Calculated properties

| Crystal | Symmetry | Case | Method | Remark | Change in molybdenum 3d binding energy from its perfect-crystal value [eV] | Initial-state term of ΔE_B(Mo 3d) (defective minus perfect crystal) [eV] | Final-state term of the Mo 3d CLS (referenced to the defect-free bulk) [eV] |
|---|---|---|---|---|---|---|---|
| 2H-MoS2 | P6_3/mmc, hexagonal | carbon-chlorine pair (C_S–Cl_S), 2H polytype, at the measured lattice, charge -1, atom: Mo with 1 C at 1.99 Å, 4 S at 2.40 to 2.42 Å and 1 Cl at 2.56 Å, 2.0 Å from the defect | r2SCAN ΔSCF | such values missed their lab check, which had only other elements | -0.49 | -0.47 | -0.02 |